Simulation summary

DFT (PBE) predicts that VMo3Ge4Si4 (space group Imm2) has a longest Si bond length in the first coordination shell of 2.781 angstrom.
DFT (PBE) gives Pt2SiGe (space group Pmc21) (-0.75% uniaxial strain along [100]) a longest Si bond length in the first coordination shell of 2.985 angstrom and a strain averaged over the two transverse directions of 0.282 %.